{"formula": "dried a-SiO₂ with strained, exposed Si sites and 1.4 free OH/nm²", "case": "reaction [C6H6N]* + Ru(tmm)(CO)3 → [C6H6N]Ru(tmm)(CO)2* + CO (Ru(tmm)(CO)3 = tricarbonyl(trimethylenemethane)ruthenium) at a full inhibitor layer of aniline (bound by aniline → C6H6N* + H*; 1.4 per nm²), less one molecule per cell,, in-plane cell area 1.45 nm², pressure of the gas 10 Pa", "xc": "transition-state theory on optB88-vdW//r²SCAN+rVV10", "remark": "not checked against measurements; an unconfirmed saddle; one patch of a glass that a learned potential made; the separated products may be too high; the slab has a lower form; with estimated vibrations", "log10 of the site-normalised net rate (s⁻¹) at 150 °C, parallel reactions not considered": -16.4, "log10 of the site-normalised net rate (s⁻¹) at 250 °C, parallel reactions not considered": -13.4, "log10 of the site-normalised net rate (s⁻¹) at 350 °C, parallel reactions not considered": -11.4}
{"formula": "dissociation of adsorbed CCHCHCHC(C)CHC into adsorbed CCHC(C)CHCHCC and H on O-precovered Ru(0001) (3.9 O atoms per nm²)", "case": "supercell area of 1.02 nm²", "xc": "rev-vdW-DF2", "remark": "this method missed its lab check on clean surfaces' barriers", "energy barrier for the surface reaction from the adsorbed initial state [eV]": 1.68, "ΔE_a,app (covered − clean), with gas-phase reference states [eV]": 1.20}
{"formula": "a-Si:H supercell of composition H₁₂Si₁₀₈ (hydrogen atomic fraction 10%)", "case": "one H2 molecule, lowest-energy site in one cell, centered 2.32 Å from the nearest atom of the pristine glass, shortest H–H contact 2.17 Å", "xc": "r²SCAN on r²SCAN+rVV10 geometries", "remark": "not checked against measurements; a learned potential made the glass", "E_sol (vs. free gas, < 0 if bound) [eV]": 0.03}
{"formula": "amorphous InGaZnO4", "case": "reaction Zn-O + H2O → Zn-OH + H-O of one molecule with one Zn-O bond, at one 1.98 Å bond picked as typical, with the attacked Zn bonded to 4 O, and the leaving O to 3 Zn and 1 In at angles of 86°, 109° and 114° to the bond", "xc": "PBE0-D3(BJ) on r²SCAN+rVV10 geometries", "remark": "a learned potential made the glass", "computed HOMO–LUMO gap at Γ of the initial molecule-free cell [eV]": 3.24}
{"formula": "hydroxylated wurtzite-structure ZnO(0001) with 5.6 bridging OH per nm², following replacement of 0.9 OH per nm² with F", "case": "reaction OH(surface) + HF(g) → F(surface) + H2O(g), 1.08 nm² supercell", "xc": "RPBE//r²SCAN+rVV10", "remark": "not checked against measurements; the polar slab has an unscreened field", "average reaction energy from zero to this coverage [eV]": -0.45}
{"formula": "gaseous MoCp2", "case": "name: bis(cyclopentadienyl)molybdenum", "xc": "binary-encounter-Bethe (BEB) theory on Hartree-Fock orbitals with an ωB97M-V threshold", "remark": "not checked against measurements; Hartree-Fock's electronic state may differ from DFT's", "Maxwellian electron-impact ionization rate coefficient at T_e = 2 eV [m³/s]": 2e-15, "Maxwellian electron-impact ionization rate coefficient at T_e = 3 eV [m³/s]": 1.1e-14, "Maxwellian electron-impact ionization rate coefficient at T_e = 5 eV [m³/s]": 5e-14, "Maxwellian electron-impact ionization rate coefficient at T_e = 10 eV [m³/s]": 2.2e-13}
{"formula": "AlH3(NMe3) adsorbed on bare RuAl(110)", "case": "adsorbed as the whole molecule, 1.00 per square nanometre", "xc": "r²SCAN+rVV10", "remark": "partly dissociated, with a bond stretched by over 18%", "surface deformation energy [eV]": 0.15, "adsorbate deformation energy [eV]": 1.54, "interaction energy of the deformed adsorbate and surface [eV]": -5.81, "E_c^nl contribution to E_ads [eV]": -0.47}
{"formula": "amorphous In-Ga-Zn oxide (In:Ga:Zn = 4:1:1)", "case": "In atom (neighbours O at 2.07, 2.08, 2.15 and 2.18 Å; nearest metal In at 3.16 Å; 1.89 Å from the defect) with the most spin in its sphere at an O vacancy holding one H (charge 0; as H on metal; the missing O was bonded to 3 In and 1 Ga; nearest metals In at 1.8 Å, In at 1.9 Å, In at 2.5 Å, In at 3.3 Å and In at 3.4 Å)", "xc": "r²SCAN", "remark": "a learned potential made the glass; it may ionize in a larger cell; this form is never the stable one in HSE06", "l = 0 component of the spin population in the atom's PAW augmentation sphere [electrons]": 0.057, "p-orbital spin population in the atom's PAW sphere [electrons]": 0.048, "local d spin magnetization in the PAW sphere [electrons]": 0.011}
{"formula": "decomposition of surface-bound CH₃CHCHCH₂ to surface-bound CH₂CHCHCH₂ and hydrogen adatom on Ir(211)", "xc": "rev-vdW-DF2", "remark": "not checked against measurements", "energy change of the surface reaction, each species adsorbed on its own [eV]": -0.64}
{"formula": "HF adsorbate on the clean (110) surface of molybdenum", "case": "adsorbed as the whole molecule, 0.89 per square nanometre", "xc": "r²SCAN+rVV10", "remark": "at best metastable, as a reacted form is lower in r2SCAN+rVV10", "shortest bond length between an F atom of the adsorbate and an Mo atom of the surface [Å]": 2.40, "largest change in F–H bond distance upon adsorption [Å]": 0.038}
{"formula": "Hf₀.₅Zr₀.₅O₂ in the tetragonal P42/nmc structure with Ga replacing 6.25% of the cations, charge-balanced by vacancies on 1.56% of the O sites", "case": "in-plane lattice fixed to the polar phase's (001) plane at -1% biaxial strain, most stable orientation of this phase, one Hf₁₅Zr₁₅Ga₂O₆₃ special quasirandom structure", "xc": "r²SCAN", "remark": "not checked against measurements; the tetragonal cell has distorted in this method", "shortest axis of the pseudocubic unit cell [Å]": 4.988, "intermediate pseudocubic lattice constant [Å]": 5.105, "longest edge of the pseudocubic cell [Å]": 5.211}
{"formula": "ordered Hf₀.₅Zr₀.₅O₂", "sg": "No. 7", "case": "diffusion of interstitial In, an ordered alloy, path: the lowest for long-range travel along one line, charge +1", "xc": "HSE", "remark": "a rival form or path lies close; not checked against measurements", "volume of migration, defined as +∂E_m/∂p [Å3]": 5.2, "dE_m/dε for in-plane biaxial strain, (001) plane (ε > 0 in tension) [meV/%]": -170, "dE_m/dε (uniaxial stress ∥ [100], tensile ε > 0) [meV/%]": -147}
{"formula": "beta-Si₃N₄", "sg": "No. 176", "case": "point defect Mn_Si, q = -1, S = 2, approx. Cs point group", "xc": "DD-PBE0 on HSE06 geometries", "total manganese spin population [electrons]": 3.65, "total nitrogen spin population [electrons]": 0.24, "total silicon spin population [electrons]": 0.11}
{"formula": "AlN", "case": "point defect Mgᵢ, q = +2", "xc": "HSE06 (partly with r²SCAN force constants) + T-matrix", "remark": "not checked against measurements; the defect's scattering is probably a little low; a weak resonance can come from the cell's size", "resonant frequency of phonon–defect scattering [THz]": 5.9}
{"formula": "Hf(HO₂)₂(O₂)(OH)₂²⁻ (aq)", "case": "distorted pentagonal bipyramidal, singlet, ligand bound by 4 O and 1 OH, protonated at O and coordinated O; ligand, in any protonation state: peroxide", "xc": "ωB97M-V/SMD//B3LYP-D4 with no outer waters", "IAO partial charge of Hf [e]": 1.62, "⟨q_IAO(HO₂)⟩ per ligand [e]": -0.64, "net charge on the O₂ ligand from IAO population analysis [e]": -1.22, "mean IAO charge of the hydroxo ligands [e]": -0.56, "intrinsic atomic orbital (IAO) charge of the most positive hydrogen [e]": 0.421}
{"formula": "gaseous AsMe2(SMe)", "xc": "PBE0-D3(BJ)", "dipole moment of the molecule, μ [D]": 1.02, "ε_HOMO [eV]": -6.42, "computed HOMO-LUMO separation [eV]": 6.02, "vibrational zero-point energy [kJ mol⁻¹]": 296.8, "standard-state entropy at 298 K [J/(mol K)]": 398, "strongest infrared absorption peak, harmonic wavenumber [cm^-1]": 3057}
{"formula": "vacancy-compensated Mg-doped Pca2₁ HfO₂, Mg on 3.12% of cation sites and vacancies on 1.56% of O sites", "case": "(111) film, +1% epitaxial strain, one Hf₃₁MgO₆₃ SQS supercell", "xc": "r²SCAN+rVV10", "remark": "not checked against measurements", "computed band gap E_g (counting any defect levels) [eV]": 4.19}
{"formula": "Al(C₂H₅)Cl* → Al(C₂H₅)* + Cl* on Al/Co-terminated CoAl(110)", "xc": "harmonic transition-state theory on rev-vdW-DF2", "remark": "this method missed its lab check on barriers", "log10 of the forward rate coefficient in s⁻¹ at 200 °C": 11.0, "log10 of the forward rate coefficient in s⁻¹ at 300 °C": 11.2, "log10 of the forward rate coefficient in s⁻¹ at 400 °C": 11.3, "base-10 logarithm of the per-site reverse rate constant in s⁻¹ at 300 °C and unit coverages": 9.5}
{"formula": "the gas-phase reaction MoO2Br2 + cyclo[NHSiH2NHSiH2] → MoO2(cyclo[NSiH2NHSiH2])Br + HBr", "case": "second reactant: a molecular model of a silazane ring of two Si; surface modeled: silicon nitride", "xc": "transition-state theory with Eckart tunneling on ωB97M-V//ωB97X-D3(BJ)", "remark": "not checked against measurements; a structure keeps a stray imaginary mode", "log10 of the fraction of collisions leading to reaction at 100 °C (high-pressure limit)": -12.6, "log10 of the fraction of collisions leading to reaction at 200 °C (high-pressure limit)": -11.2, "log10 of the fraction of collisions leading to reaction at 300 °C (high-pressure limit)": -10.2, "log10 of the fraction of collisions leading to reaction at 400 °C (high-pressure limit)": -9.5}
{"formula": "4H-SiC", "case": "V_C–B_C center, in the most stable geometry along its diffusion pathway", "xc": "r²SCAN", "remark": "a rival form or path lies close; not checked against measurements", "lowest of the three principal elastic dipole components, charge +1, Fermi level pinned to the VBM (positive = lattice dilation) [eV]": 4.5, "middle of the three eigenvalues of the elastic dipole P, charge state q = +1, Fermi level pinned at the VBM, P > 0 for expansion [eV]": 5.3, "elastic dipole tensor, max. principal value (q = +1, E_F at VBM, > 0 for expansion) [eV]": 8.9}
{"formula": "gaseous GeCl4(AsH3)", "xc": "PBE0-D3(BJ)", "dipole moment of the molecule, μ [D]": 0.26, "ε_HOMO [eV]": -7.88, "computed HOMO-LUMO separation [eV]": 5.37, "vibrational zero-point energy [kJ mol⁻¹]": 74.1, "standard-state entropy at 298 K [J/(mol K)]": 484, "strongest infrared absorption peak, harmonic wavenumber [cm^-1]": 455}
{"formula": "H/Si(100)-(2×1) at one H per dimer atom", "case": "reaction Si-H* + butanal → Si-(butanal·H)*, surface cell area 1.18 nm²", "xc": "rev-vdW-DF2//r²SCAN+rVV10", "remark": "not checked against measurements", "E(adsorbed products) − E(separated reactants) [eV]": -1.72}
{"formula": "a-HfO₂ with an OH site density of 6.7 sites/nm²", "case": "reaction O-[C4H12NSi]* + Hf(OtBu)4 → O-Hf(OtBu)3* + [C4H12NSi]OtBu (Hf(OtBu)4 = tetrakis(tert-butoxo)hafnium) at a full inhibitor layer of bis(dimethylamino)dimethylsilane (bound by SiMe2(NMe2)2 + H* → SiC4H12N* + C2H7N; 1.7 per nm²), less one molecule per cell,, in-plane cell area 1.19 nm², pressure of the gas 10 Pa", "xc": "transition-state theory on ωB97M-V//r²SCAN+rVV10", "remark": "not checked against measurements; crowded by its periodic images; from a constrained structure, not a true saddle; one patch of a glass that a learned potential made; with estimated vibrations", "log10 of the site-normalised net rate (s⁻¹) at 150 °C, parallel reactions not considered": -5.7, "log10 of the site-normalised net rate (s⁻¹) at 250 °C, parallel reactions not considered": -5.0, "log10 of the site-normalised net rate (s⁻¹) at 350 °C, parallel reactions not considered": -5.4}
{"formula": "clean α-Al₂O₃(0001) surface", "case": "ordered monolayer of the thiol C10H5F17S (R-SH → RS* + H*, R = 1H,1H,2H,2H-perfluorodecyl, H* on a surface anion), molecular coverage 2.56 nm⁻², 1 per periodic cell", "xc": "BEEF-vdW on rev-vdW-DF2 geometries", "remark": "this kind of calculation missed its lab check; such changes were mostly too negative", "vacuum level shift ΔE_vac on coating, excluding band bending [eV]": 0.13}
{"formula": "cubic rocksalt (B1) Al₀.₇₅Sc₀.₂₅N doped with hafnium on 12.5% of the cation sites, charge-balanced by vacancies on 4.17% of the cation sites", "case": "cell and ions relaxed to zero stress, single Al₂₈Sc₁₂Hf₆N₄₈ SQS cell", "xc": "r²SCAN+rVV10", "remark": "this method missed its lab check", "ΔE relative to wurtzite [meV per formula unit]": 52.6}
{"formula": "ionizing collision of an electron with a free RhI₃ molecule producing RhI₂ + I⁺ + 2e", "xc": "ωB97M-V//ωB97X-D3(BJ)", "remark": "not checked against measurements; includes a large, rough spin-orbit shift; a ground state's spin is unsure", "thermodynamic threshold energy at 0 K [eV]": 11.73}
{"formula": "amorphous In-Ga-Zn oxide (In:Ga:Zn = 1:1:4)", "case": "Zn atom (neighbours O at 1.88, 1.95, 1.99 and 2.00 Å; nearest metal Zn at 2.70 Å; 3.9 Å from the defect) at interstitial H (charge +1; as a hydroxyl; nearest metals Zn at 2.5 Å, In at 2.6 Å, Ga at 2.7 Å, In at 2.8 Å and Zn at 2.9 Å)", "xc": "HSE06 on r²SCAN geometries", "remark": "such values missed their lab check; a learned potential made the glass", "⁶⁷Zn quadrupolar coupling constant C_Q [MHz]": -15.1, "η_Q": 0.35}
{"formula": "aqueous cleavage of the Si-O bond of Si(OH)3-OGe(OH)3 (a cluster model of SiGe's oxide) by water (helped by H3PO4)", "case": "microsolvated by 3 extra waters, 1 mol/L etchant, associative route", "xc": "ωB97M-V/C-PCM//B3LYP-D4", "remark": "this method missed its lab check", "G(reactant complex) − G(separated reactants) at 25 °C [kJ mol⁻¹]": 29.7, "relative Gibbs energy of intermediate 1 (adduct, 25 °C, separated reactants = 0) [kJ mol⁻¹]": 54.8, "ΔG(TS2, 2 H transfers) vs. separated reactants at 25 °C [kJ mol⁻¹]": 79.7, "G_rel of intermediate 2 (adduct, 25 °C, reference: reactants at infinite separation) [kJ mol⁻¹]": 71.9, "Gibbs free energy of TS3 (H transfer) relative to the separated reactants at 25 °C [kJ mol⁻¹]": 71.9, "ΔG(INT3, adduct) vs. separated reactants at 25 °C [kJ mol⁻¹]": 70.8}
{"formula": "the gas-phase dissociative ionization e⁻ + Ru(CO)2(N2) → Ru(CO)2⁺ + N2 + 2 e⁻", "xc": "PBE0-D3(BJ)//ωB97X-D3(BJ)", "remark": "not checked against measurements", "thermodynamic threshold energy at 0 K [eV]": 8.36}
{"formula": "vacancy-compensated Co-doped Pca2₁ Hf₀.₅Zr₀.₅O₂, Co on 6.25% of cation sites and vacancies on 3.12% of O sites", "case": "0 GPa, one Hf₁₅Zr₁₅Co₂O₆₂ quasirandom supercell, spatially uniform +P to −P switching, cross-plane oxygen motion through Pbcm", "xc": "r²SCAN+rVV10", "mean anion displacement between the two polarization states, relative to the cations [Å]": 0.751, "effective anion charge averaged over the switching path [e]": -1.99}
{"formula": "a bilayer of α-In2Se3 (fourfold side up) on α-In2Se3 (fourfold side down) in AbBcA BaCcB stacking", "case": "at +1% biaxial strain, sites lettered from the bottom, anions in capitals", "xc": "r²SCAN+rVV10", "remark": "not checked against measurements", "van der Waals gap (distance between facing atomic planes) [Å]": 3.045, "electrostatic potential difference (vacuum above minus vacuum below) [mV]": 17.5, "ω_shear (rigid layers) [cm^-1]": 12.8, "layer-breathing phonon frequency with the layers treated as rigid [cm^-1]": 21.5, "site-averaged interlayer electrostatic potential difference φ_upper − φ_lower [mV]": 17.2, "net electron gain of the top layer from the bottom layer [×10¹² cm⁻²]": -0.73}
{"formula": "BuOH adsorbed on bare TiN(100)", "case": "adsorbed as the whole molecule, 0.86 per square nanometre", "xc": "r²SCAN+rVV10", "shortest bond length between an O atom of the adsorbate and an Ti atom of the surface [Å]": 2.28, "smallest H-acceptor separation among adsorbate-donated O-H···N hydrogen bonds [Å]": 2.23, "largest change in C–O bond distance upon adsorption [Å]": 0.013, "largest change in O–H bond distance upon adsorption [Å]": 0.012}